According to DFT (r2SCAN), orthorhombic Co3Cu (Imm2) has a net magnetic moment of 1.35 μB/atom.
In the lab, Ni3Mn (Pm-3m) shows a saturation moment per atom of 1.1 μB (Cu3Au(L1_2) type, ordered, extrapolated to 0 K, highest reported value). At the HISS level, L12 Ni3Mn (Pm-3m) shows a net magnetic moment of 1.45 μB/atom.
According to rev-vdW-DF2, tetragonal SmBiO2Br2 (P4mm) (1/1 SL) has a net magnetic moment of 0.83 μB/atom.
At the DFT (r2SCAN) level, orthorhombic CaCoAuSiGe (Imm2) (1/1 SL) shows a net magnetic moment of 0.30 μB/atom.